First-principles data

When the recoil ejection of H from the surface of hydrogen-terminated silicon (100)-(2×1) with singly capped dimer atoms, modified by adding 1.7 × 10¹⁴ cm⁻² of HF (1.18 nm² slab at 0 K, outermost H with 1 bond to substrate Si, launched at 3.699 eV along the outward normal, single run) is calculated with r2SCAN molecular dynamics, the kinetic energy of the H along the normal (at 2.14 fs) is 2.57 eV, the kinetic energy of the H along the normal (at 4.97 fs) is 1.15 eV, the kinetic energy of the H along the normal (at 9.26 fs) is 0.50 eV and the kinetic energy of the H along the normal (at 15.42 fs) is 0.24 eV.